wurtzite AlN in P63mc, Ca on Al's site next to Sc on Al's site, charge 0, spin 1/2, about C1 symmetry, nucleus: N with 4 Al at 1.86 to 1.90 Å, 2.79 Å from the atom with the most spin; r²SCAN on HSE06 geometries; ¹⁴N nuclear quadrupole coupling constant: 0.10 MHz; ∫(ρ↑ − ρ↓) dV over the atom's Voronoi cell: 0.059 electrons
substitutional carbon (C_O) with additional hydrogen near the a-HfO₂/a-InGaZnO₄ heterointerface, 3.1 Å into the a-InGaZnO₄ from interface 1; DFT (r2SCAN) (remark: one site in one model; the passivant doesn't stay bonded at the defect; its depth differs with its charge; this method missed its lab check); bond length O-H (q = +7): 0.968 Å; harmonic O–H stretching wavenumber in charge state +7: 3705 cm⁻¹; anharmonic O-H stretch wavenumber, charge state +7: 3517 cm⁻¹; harmonic O–deuterium stretch wavenumber, q = +7: 2698 cm⁻¹; anharmonic O-D stretch wavenumber at charge state +7: 2597 cm⁻¹
amorphous indium zinc oxide with an atomic In:Zn ratio of 1:2, In atom (bonded to 4 O; 3.87 Å from the defect) at an O vacancy with one H 2.4 Å away (charge -1; as H on metal; the missing O was bonded to 2 In and 2 Zn; the metals nearest to the vacant site are In at 1.8 Å, Zn at 2.2 Å, In at 2.4 Å, Zn at 2.4 Å and Zn at 3.5 Å); DFT (r2SCAN) (remark: not checked against measurements; a learned potential made the glass; it may ionize in a larger cell; metals trap two of the electrons, and in HSE06 such forms are almost never as stable as charge +1; without the cell's charged background, about 0.2 eV higher per unit of positive charge; with the core hole its sign may differ); In 1s XPS binding energy shift (initial-state approximation) referenced to the mean of all In sites in the defect-free film: 0.44 eV; In 1s binding energy shift in the initial-state approximation, relative to the same atom without the defect: 0.00 eV
decomposition of SiH₃N(CH₃)₂* to SiH₂N(CH₃)₂* + H* over silicon-terminated tetragonal WSi₂(112) with preadsorbed bromine (6.4 atoms/nm²), surface cell area 1.24 nm²; RPBE//rev-vdW-DF2 (remark: the layer has a lower arrangement that the search missed; the surface itself rearranges; the layer rearranges into a higher form than its reference, and a lower one may exist; DFT didn't follow the whole path); Ea,app (from the gas-phase reactant): 2.74 eV
CoCp(CO)2 adsorbed on chlorinated rutile TiO2(110), with 2.6 terminal Cl and 2.6 bridging Cl per nm², adsorbed without dissociation, 0.87/nm²; rev-vdW-DF2//r²SCAN+rVV10 (remark: not checked against measurements; depends on the slab's thickness); adsorption energy (negative if bound): -0.94 eV
interstitial O near the interface of ZrO2/SiO2 on Si(001), 0.9 Å into the amorphous SiO2 from interface 1, the upper (001) face of Si against SiO2, bonded to 2 Si at charge +1, bonded to 2 Si at charge -2; HISS (remark: one site in one model; shallow levels aren't counted; the defect moves or rebonds away from this site; its depth differs with its charge); stable charge state throughout the Si band gap: -2 e
α-cristobalite SiO₂(101) at 4.9 NH₂/nm², etch step (*O)3SiF + HF(g) + H2O(g) → (*O)2SiF2 + *OH + H2O(g) (HF breaking the Si-O back bond, with H2O as the proton's relay), 1.63 nm² surface cell; transition-state theory on RPBE//r²SCAN+rVV10 (remark: r2SCAN+rVV10 missed its lab check on barriers; a proton is already shared or passed in the adsorbed state; other bonds change too; the surface is metastable, as it has a lower form); log₁₀ of the surface reaction rate constant k (s⁻¹) from the adsorbed state at 25 °C: -13.6; log₁₀ of the surface reaction rate constant k (s⁻¹) from the adsorbed state at 250 °C: -2.4; log₁₀ of the surface reaction rate constant k (s⁻¹) from the adsorbed state at 600 °C: 3.5
tin-doped GaSb (F-43m) with a dopant concentration of 2.7×10²⁰ atoms/cm³ (1.56% of the gallium replaced), ordered doping with neutral centers, lattice parameters constrained to undoped r2SCAN+rVV10 values, excluding spin-orbit coupling; LAK on r²SCAN geometries (remark: not checked against measurements; the sampled k-points may miss some valleys); EF − EC: 0.353 eV